When the gas-phase bond fission of BCl(AsH$_3$) yielding B(AsH$_3$) + Cl is calculated with B2GP-PLYP-D3(BJ)//ωB97X-D3(BJ) (remark: not checked against measurements; the neutral has a lower form), the D_0 is 4.97 eV.

When the gas-phase dissociation RhCp(CO)(OH2) → RhCp(CO) + H2O is calculated with B2GP-PLYP-D3(BJ)//ωB97X-D3(BJ) (remark: not checked against measurements; a ground state's spin is unsure), the D_0 is 0.79 eV.

When the gas-phase bond fission of B(O)H yielding BO + H is calculated with r²SCAN-D4//ωB97X-D3(BJ) (remark: not checked against measurements), the D_0 is 4.56 eV.

We ran r²SCAN-D4//ωB97X-D3(BJ) on the gas-phase dissociation GeHMe3 → GeHMe2 + CH3 (remark: not checked against measurements) and found that its D_0 is 3.14 eV.

When the gas-phase dissociation Sn(NHMe)(NEtMe) → Sn(NEtMe) + NHMe is calculated with B2GP-PLYP-D3(BJ)//ωB97X-D3(BJ) (remark: not checked against measurements), the D_0 is 2.91 eV.

When the gas-phase bond fission of MoH$_2$F$_3$ yielding MoHF$_3$ + H is calculated with B2GP-PLYP-D3(BJ)//ωB97X-D3(BJ) (remark: not checked against measurements), the D_0 is 1.66 eV.

We ran CCSD(T)//ωB97X-D3(BJ) on the gas-phase bond fission of SiH(NH$_2$)$_3$ yielding Si(NH$_2$)$_3$ + H (remark: not checked against measurements) and found that its D_0 is 4.08 eV.

We ran PBE0-D3(BJ)//ωB97X-D3(BJ) on the gas-phase dissociation GaMe(OAc) → Ga(OAc) + CH3 (remark: not checked against measurements) and found that its D_0 is 1.10 eV.

When the gas-phase bond fission of ClCO yielding CCl + O is calculated with B2GP-PLYP-D3(BJ)//ωB97X-D3(BJ) (remark: not checked against measurements), the D_0 is 7.22 eV.

We ran B2GP-PLYP-D3(BJ)//ωB97X-D3(BJ) on the gas-phase dissociation Ir(acac)(C2H4) → Ir(C2H4) + acac (acac: acetylacetonato) (remark: not checked against measurements) and found that its D_0 is 3.79 eV.

We ran B2GP-PLYP-D3(BJ)//ωB97X-D3(BJ) on the gas-phase dissociation PH2I → PH2 + I (remark: not checked against measurements) and found that its D_0 is 2.07 eV.

When the gas-phase dissociation PdH(acac) → PdH + acac (acac: acetylacetonato) is calculated with PBE0-D3(BJ)//ωB97X-D3(BJ) (remark: not checked against measurements), the D_0 is 2.47 eV.

We ran r²SCAN-D4//ωB97X-D3(BJ) on the gas-phase bond fission of AlH$_2$(NCO) yielding AlH(NCO) + H (remark: not checked against measurements) and found that its D_0 is 3.41 eV.

We ran B2GP-PLYP-D3(BJ)//ωB97X-D3(BJ) on PtO(OH)$_2$ → PtO(OH) + OH (gas phase) (remark: not checked against measurements; spin-contaminated) and found that its D_0 is 2.65 eV.

We ran CCSD(T)//ωB97X-D3(BJ) on the gas-phase bond fission of MnOBr$_2$ yielding MnOBr + Br (remark: not checked against measurements; some of this molecule's thresholds have a large triples correction; spin-contaminated) and found that its D_0 is 2.35 eV.

We ran CCSD(T)//ωB97X-D3(BJ) on the gas-phase dissociation GaH2Et → GaH2 + C2H5 (remark: not checked against measurements) and found that its D_0 is 3.05 eV.